compound	symmetry	method	electron DOS mass mde [m₀]	effective density of states at the conduction band edge at room temperature [cm^-3]	gap to the next-higher conduction band [eV]	hole effective mass [m₀]	valence band DOS mass [m₀]	valence band effective density of states Nv at room temperature [cm^-3]
Ba2PbO3	P-1	DFT-r2SCAN	1.7	5.8e+19	0.37	2.6	4.7	2.5e+20
Rb3B6O10Br	R3m	DFT-r2SCAN	0.47	8.1e+18	1.11	6.7	20	2.2e+21